Computed values

1. HfZrO4 (Pc), C on O's site, on the O site with 2 Hf + 2 Zr neighbours at a mean 2.19 Å, net spin 0 μB at charge +4 and 1 μB at charge +3, in a metastable form at charge +4: HSE06 hybrid DFT (remark: it has rearranged away from the named sites; such values missed their lab check) lattice relaxation energy in charge state +4, starting from the relaxed structure of charge state +3 1.45 eV, Huang–Rhys factor on the q = +4 potential energy surface, starting from the q = +3 structure 41, effective vibrational quantum ħΩ at charge +4 along the generalized coordinate Q between charge states +4 and +3 31 meV, lattice relaxation energy in charge state +3, starting from the relaxed structure of charge state +4 1.49 eV, Huang–Rhys factor on the q = +3 potential energy surface, starting from the q = +4 structure 37, effective vibrational quantum ħΩ at charge +3 along the generalized coordinate Q between charge states +4 and +3 36 meV
2. gaseous SiF2ClBr, name: bromochlorodifluorosilane: G0W0@ωB97X-D3(BJ)//ωB97X-D3(BJ) vertical ionization energy from occupied level 7 (counted from the HOMO, degenerate levels as one) 16.7 eV, vertical ionization energy from occupied level 8 (counted from the HOMO, degenerate levels as one) 17.6 eV, vertical ionization energy from occupied level 9 (counted from the HOMO, degenerate levels as one) 18.4 eV
3. wurtzite aluminum nitride, Y_{Al}–Hf_{Al}, charge 0, spin 1/2, about C1 symmetry, nucleus: Y with 5 N at 2.16 to 2.99 Å, part of the defect, 3.1 Å from the atom with the most spin: PBEsol on HSE06 geometries (remark: hardly checked against measurements for such a metal; the isotropic part lacks core polarization) isotropic HFCC of ⁸⁹Y -22.2 MHz, anisotropic ⁸⁹Y hyperfine parameter b (A∥ = a + 2b) -10.2 MHz
4. B4 zinc oxide, Va_{Zn}–In_{Zn}, lowest formation energy configuration for each q: HSEsol (remark: not checked against measurements) algebraically smallest eigenvalue of P_ij, the elastic dipole tensor, in the 0 charge state (positive if the crystal expands) 2.2 eV, second-largest principal component of the elastic dipole tensor for charge state 0 (positive if the defect expands the lattice) 7.8 eV, maximum eigenvalue of the elastic dipole tensor P_ij for q = 0 (positive = expansive) 8.6 eV
5. amorphous In-Ga-O with In:Ga = 1:2, O atom (bonded to 2 In and 1 Ga; 2.60 Å from the defect) at an O vacancy (charge +2; the missing O was bonded to 2 In and 1 Ga; nearest metals Ga at 2.0 Å, In at 2.1 Å, In at 2.5 Å, In at 3.0 Å and In at 3.2 Å): r2SCAN meta-GGA (remark: such values missed their lab check; a learned potential made the glass) ¹⁷O quadrupole coupling C_Q (eQV_zz/h) 4.52 MHz, quadrupolar asymmetry 0.44
6. Ga vacancy near the interface of coherently strained Al0.5Ga0.5N on GaN(0001), GaN (0001) Ga-face against Al0.5Ga0.5N, interface 1, 3.6 Å into GaN, site bonded to 4 N: r2SCAN meta-GGA (remark: one site in one model; the defect moves or rebonds away from this site; a broken-symmetry spin state; the same calculation in HSE06 missed its lab check) effective Hubbard correlation energy U of the defect at charge +2 -0.41 eV, effective Hubbard correlation energy U of the defect at charge +1 0.10 eV
7. vapor-phase protonolysis (C5H5)Ru(CO)2Et + CH3CH2OH → Ru(CH3CH2O)(C2H5)(CO)2 + CpH: transition-state theory with Eckart tunneling on ωB97M-V//ωB97X-D3(BJ) (remark: this method missed its lab check on rates) log10 P_rxn (per collision, T = 100 °C, high-pressure limit) -24.8, log10 P_rxn (per collision, T = 200 °C, high-pressure limit) -20.8, log10 P_rxn (per collision, T = 300 °C, high-pressure limit) -18.2, log10 P_rxn (per collision, T = 400 °C, high-pressure limit) -16.4
8. InAlP2 (P-4m2, #115), Bi_{In}: DD-RSH-CAM shortest Bi–P bond length, q = +2 2.58 Å, displacement of Bi from the lattice site in charge state +2 0.02 Å, shortest Bi–P bond length, q = +1 2.66 Å, displacement of Bi from the lattice site in charge state +1 0.01 Å, shortest Bi–P bond length, q = 0 2.72 Å, displacement of Bi from the lattice site in charge state 0 0.01 Å